{"formula": "intermetallic Ca₂PdPt₅Al₄", "sg": "Cmmm, #65", "xc": "LDA", "volume per atom [A^3/atom]": 17}
{"formula": "intermetallic CrGaAl₂", "sg": "I4/mmm, #139", "xc": "HSE06", "N(E) within ~0.4 eV of E_F [states/eV per atom]": 0.221, "maximum atom-resolved spin moment [μB]": 3.301}
{"formula": "intermetallic Y₂RuNi₃Ga₄", "sg": "P4̄m2, #115", "case": "neutral Ru antisite on the Y site, supercell size: 30 atoms", "xc": "HSE06", "N(E) within ~0.4 eV of E_F [states/eV per atom]": 0.395}
{"formula": "intermetallic Mg₂MoPd₉", "sg": "P4/mmm, #123", "case": "neutral Pd-site vacancy (site 3 of 4), pure-element reservoirs, 48-atom supercell", "xc": "MACE-MPA-0 (machine-learned potential)", "E_form [eV]": 1.4}
{"formula": "Na4TlI5", "sg": "Immm", "case": "(100) surface, 9.1 Å film", "xc": "r²SCAN", "E_vac − E_CBM [eV]": 1.9}
{"formula": "Y2FeAl4Ga2", "sg": "I4/mmm", "xc": "MACE-MPA-0 (machine-learned potential)", "G_VRH [GPa]": 47.37, "VRH-averaged elastic modulus E [GPa]": 118.6, "maximum zone-centre phonon frequency ω_max of the modelled cell [cm^-1]": 335.9, "energy of mixing ΔE_mix (reference states: Y₂FeGa₆ and Y₂FeAl₆, both in space group Fm3̄m) [meV/atom]": 6.250, "Poisson's ratio (Hill)": 0.251}
{"formula": "YPdAu4", "sg": "R3m", "case": "In substituting for Au (6-fold site), 1 in 16", "xc": "r²SCAN", "lattice parameter along the a axis [angstrom]": 5.487, "c [angstrom]": 13.25, "mean dopant–neighbour distance over the 6 closest atoms [angstrom]": 2.708, "relative change in volume per atom [%]": 0.789}
{"formula": "Ga₂Al₅As₂Sb₅", "sg": "R3m, #160", "xc": "HISS", "computed maximum gap around the Fermi energy [eV]": 1.259, "computed energy separation between the highest filled and lowest empty states [eV]": 1.259}
{"formula": "ScIn₄N₅ (scandium indium nitride)", "sg": "Cm, #8", "xc": "PET-OMAD-S (machine-learned potential)", "remark": "without LO-TO splitting", "highest Γ-point phonon frequency [cm^-1]": 591}
{"formula": "HfTiSe4", "sg": "Pc", "xc": "SevenNet-l3i5+D3(BJ) (machine-learned potential)", "transverse acoustic velocity v_T in polycrystalline form [km/s]": 1.994, "elastic Debye temperature θ_D [K]": 241.2}
{"formula": "ZrTiNb₂N₄ (zirconium titanium niobium nitride)", "sg": "P3m1, #156", "case": "(112̄0) surface plane, 7.5 Å slab", "xc": "HSE06", "remark": "doubtful: it includes the strain energy of another functional's geometry", "E_surf [J/m²]": 2.6}
{"formula": "intermetallic Mn₂Fe₃Ni₇", "sg": "F222, #22", "xc": "MACE-MPA-0 (machine-learned potential)", "formation energy per atom [eV atom⁻¹]": 0.0}